Calculated properties

Zr₃Tc₂Ga [#164] / r2SCAN / volume: 18.0 Å³ per atom
La3AlSi2 [Cmcm] / r2SCAN+rVV10 / formation energy: -0.72 eV per atom
Fe₈Co₂Si [#12], (112) surface plane / r2SCAN / work function: 4.82 eV
Li₂MnTi₃O₈ [#159] / r2SCAN+U (remark: without LO-TO splitting) / highest zone-center phonon frequency: 790 cm⁻¹
Ba2MgTiO5 [Ima2] / r2SCAN+U / calculated band gap: 3.04 eV
chalcopyrite MgSiP₂ [#122] / r2SCAN+rVV10 / formation energy: -0.52 eV per atom
Cr₃AlC₂ [#187], NSP calculation / r2SCAN / volume: 10.1 Å³ per atom
Mg₂Cd₂TeSe₃ [#115] / r2SCAN+rVV10 / shear modulus: 15 GPa / Young's modulus: 41 GPa